DFT results

1. cubic Sc₃AlO (Pm3̄m): r²SCAN density of states within about 0.2 eV of the Fermi level 0.662 states/eV per atom
2. monoclinic Ba₂La₂Cu₂Se₃S₃ (Pm), (001) plane strained biaxially by +4.5%, remaining dimensions unchanged: SCAN calculated band gap 1.26 eV
3. tetragonal In₃Ga₂Sb₅ (I4̄m2), under +1.5% shear between [110] and [001]: HSE calculated band gap 0.26 eV
4. trigonal tellurium disulfide (P3̄m1): rev-vdW-DF2 volume 24.2 Å³/atom